Crystal & Space group & System & Functional & Remark & Result \\
\hline
Si_ad on Mo/Si-terminated C11b-MoSi2(103) & - & unreconstructed & DFT (PBEsol) & not checked against measurements; this ideal face wouldn't be stable in equilibrium; may not be converged with the cell's size & effective formation energy at 300 °C relative to the stoichiometric bulk crystal 0.06 eV \\
Al8Mo3 & C2/m, monoclinic & Mo self-interstitial (Mo_i), unit cell angle β = 101° & DFT (PBEsol) & not checked against measurements; its lowest form is Mo on Al's site plus Al interstitial & effective energy of formation of the defect at 300 °C, stoichiometric crystal 5.31 eV; association energy (Mo on Al's site and Al interstitial, positive if bound) 0.14 eV \\